DFT results

| compound | symmetry | experiment | functional | result |
|---|---|---|---|---|
| Ga2 Se5 | C2/m | - | r²SCAN | density ρ 4.79 g/cm3; energy above the lowest-energy combination of other phases 36 meV/atom; cohesive energy 3.08 eV/atom |
| orthorhombic ScRuSi | - | - | r²SCAN | density ρ 6.04 g/cm3; energy above the lowest-energy combination of other phases 32 meV/atom; cohesive energy 5.93 eV/atom; density of states at the Fermi energy 0.81 per eV per atom |
| Ca2Cu3 | Cmcm | - | r²SCAN | density ρ 4.26 g/cm3; energy above the lowest-energy combination of other phases 29 meV/atom; cohesive energy 3.25 eV/atom; density of states at the Fermi energy 0.46 per eV per atom |
| Zr2N | P-31m | - | r²SCAN | density ρ 6.79 g/cm3; energy above the lowest-energy combination of other phases 55 meV/atom; cohesive energy 6.72 eV/atom; density of states at the Fermi energy 0.74 per eV per atom |
| K2Si4O9 (potassium tetrasilicate) | P6_3/m | K2Si4O9 (phase not stated): density = 2.335 g/cm³ | r2SCAN+rVV10 | density ρ 3.11 g/cm3; energy above the lowest-energy combination of other phases -20 meV/atom; cohesive energy 6.03 eV/atom |
| Bi2 O2 Sr2 Te3 | C2/m | - | r2SCAN+rVV10 | density ρ 6.65 g/cm3; energy above the lowest-energy combination of other phases -30 meV/atom; cohesive energy 3.99 eV/atom |
| Ti8SnSi7 | P-1 | - | r²SCAN | density ρ 4.70 g/cm3; energy above the lowest-energy combination of other phases 82 meV/atom; cohesive energy 5.27 eV/atom; density of states at the Fermi energy 0.26 per eV per atom |
| In1 Nb3 O9 | P2_1 | - | r2SCAN+rVV10 | density ρ 5.75 g/cm3; energy above the lowest-energy combination of other phases 58 meV/atom; cohesive energy 6.44 eV/atom |
| dolomite calcium magnesium carbonate | - | density = 2.87 g/cm³ (dolomite) | r2SCAN+rVV10 | density ρ 2.91 g/cm3; energy above the lowest-energy combination of other phases -2 meV/atom; cohesive energy 6.03 eV/atom |
| Si2 Te1 | Cmcm | - | optB86b-vdW | density ρ 3.95 g/cm3; energy above the lowest-energy combination of other phases 45 meV/atom; density of states at the Fermi energy 0.16 per eV per atom |
| F5 Te1 Tl1 | Pnma | - | r2SCAN+rVV10 | density ρ 6.08 g/cm3; energy above the lowest-energy combination of other phases -86 meV/atom; cohesive energy 3.58 eV/atom |
| Cs1 F6 Ga3 O6 Se2 | P6_3mc | - | r2SCAN+rVV10 | density ρ 4.53 g/cm3; energy above the lowest-energy combination of other phases -18 meV/atom; cohesive energy 4.27 eV/atom |
| Ni1 O4 Sb1 | I4_1md | - | r²SCAN | density ρ 6.44 g/cm3; energy above the lowest-energy combination of other phases 30 meV/atom; cohesive energy 4.43 eV/atom; density of states at the Fermi energy 0.07 per eV per atom |
| In6 O12 Te1 | R-3 | - | r²SCAN | density ρ 7.16 g/cm3; energy above the lowest-energy combination of other phases 4 meV/atom; cohesive energy 4.39 eV/atom |
| Ge1 Li2 Mn1 O4 | Pmn2_1 | - | r2SCAN+U | density ρ 3.83 g/cm3; energy above the lowest-energy combination of other phases -29 meV/atom |
| Ca2NiSi | Pnma | - | r²SCAN | density ρ 2.96 g/cm3; energy above the lowest-energy combination of other phases 55 meV/atom; cohesive energy 3.80 eV/atom; density of states at the Fermi energy 0.24 per eV per atom |
| Br1 Se1 Ti1 | P2_1/m | - | r2SCAN+D4 | density ρ 4.76 g/cm3; energy above the lowest-energy combination of other phases 28 meV/atom; density of states at the Fermi energy 0.26 per eV per atom |
| Al2BiP | I-42d | - | r²SCAN | density ρ 4.78 g/cm3; energy above the lowest-energy combination of other phases 59 meV/atom; cohesive energy 3.53 eV/atom |
| Ag2 Cd1 S3 Si1 Te1 | Cm | - | r2SCAN+rVV10 | density ρ 5.07 g/cm3; energy above the lowest-energy combination of other phases 79 meV/atom; cohesive energy 3.47 eV/atom |
| O9 Sc1 V3 | C2/c | - | r2SCAN+U | density ρ 2.65 g/cm3; energy above the lowest-energy combination of other phases -2 meV/atom |
| CsCl-type ScCo | - | - | r²SCAN | density ρ 5.58 g/cm3; energy above the lowest-energy combination of other phases -77 meV/atom; cohesive energy 4.67 eV/atom; density of states at the Fermi energy 0.28 per eV per atom |
| Ge1 Li2 Te4 Tl2 | Ibam | - | r2SCAN+rVV10 | density ρ 6.04 g/cm3; energy above the lowest-energy combination of other phases 34 meV/atom; cohesive energy 2.97 eV/atom |
| As4 Ba4 Hf1 | P4_2/nmc | - | r2SCAN+rVV10 | density ρ 5.42 g/cm3; energy above the lowest-energy combination of other phases 21 meV/atom; cohesive energy 4.44 eV/atom |
| CsSbTeO6 | Imma | - | r²SCAN | density ρ 5.93 g/cm3; energy above the lowest-energy combination of other phases -85 meV/atom; cohesive energy 4.03 eV/atom |
| Ag1 Cd1 Cu1 Si1 Te4 | I-4 | - | r²SCAN | density ρ 5.75 g/cm3; energy above the lowest-energy combination of other phases 4 meV/atom; cohesive energy 2.93 eV/atom |
| Au13 Li3 | Amm2 | - | r²SCAN | density ρ 15.99 g/cm3; energy above the lowest-energy combination of other phases 26 meV/atom; cohesive energy 3.30 eV/atom; density of states at the Fermi energy 0.28 per eV per atom |
| Cl6 Li2 Ti1 | P-31m | - | r2SCAN+rVV10 | density ρ 2.41 g/cm3; energy above the lowest-energy combination of other phases -3 meV/atom; cohesive energy 3.78 eV/atom |
| Hg2BeTe3 | Cmc21 | - | r²SCAN | density ρ 7.22 g/cm3; energy above the lowest-energy combination of other phases 18 meV/atom; cohesive energy 2.19 eV/atom |
| Bi2 In2 Se5 | P-3m1 | - | r2SCAN+rVV10 | density ρ 7.09 g/cm3; cohesive energy 3.14 eV/atom; density of states at the Fermi energy 0.16 per eV per atom |
| B4 Cr1 Y1 | Pbam | density = 5.14 g/cm³ (B4 Cr1 Y1 type) | r²SCAN | density ρ 5.18 g/cm3; energy above the lowest-energy combination of other phases -113 meV/atom; cohesive energy 6.10 eV/atom; density of states at the Fermi energy 0.04 per eV per atom |
| cubic magnesium metasilicate perovskite | - | MgSiO3 (phase not stated): density = 3.19 g/cm³ (monoclinic) | r²SCAN | density ρ 3.91 g/cm3; energy above the lowest-energy combination of other phases 478 meV/atom; cohesive energy 5.56 eV/atom |
| Sc5GeS5 | C2/m | - | r2SCAN+rVV10 | density ρ 3.52 g/cm3; energy above the lowest-energy combination of other phases 11 meV/atom; cohesive energy 5.69 eV/atom; density of states at the Fermi energy 0.20 per eV per atom |